- Si-N bond breaking in silicon nitride (modeled by the cluster Si(NH₂)F₂-NHSiH₃) by an aqueous F⁻/NH₄⁺ etchant, 3 more waters included explicitly, 1 mol dm⁻³ etchant with its components already associated, proceeds associatively: ωB97M-V/SMD//B3LYP-D4 (remark: this method missed its lab check; the change with temperature is unreliable; probably overstates the barrier, as another protonated group would leave first; ωB97M-V's Si-N barriers are far below those from measured etch rates) Gibbs free energy barrier at 80 °C (largest rise from the reactants or any preceding minimum) 37.6 kJ mol⁻¹, log10 of the per-bond transition state theory rate in s⁻¹ at 80 °C with 1 M preformed etchant complex 7.3